Task: estimate the PBE+U result for KNiCrF6 (Imma).
Answer: ΔE_f -2.85 eV atom⁻¹

Task: estimate the vdW-DF-C09 result for HfTaW4 (F-43m) (remark: doubtful: it includes the strain energy of another functional's geometry).
Answer: ΔE_f -0.03 eV atom⁻¹